Q: What does rev-vdW-DF2 give for the Rh(CH$_{3}$NC(CH$_{3}$)NCH$_{2}$) adsorbate on the Rh(111) slab?
A: The shortest bond from adsorbate Rh to surface Rh is 2.50 Å, the shortest bond from adsorbate C to surface Rh is 2.07 Å, the shortest bond from adsorbate N to surface Rh is 2.10 Å, the longest C-N bond length within the adsorbate is 1.47 Å, the Rh-C bond length within the adsorbate is 2.10 Å and the C-C bond length within the adsorbate is 1.51 Å.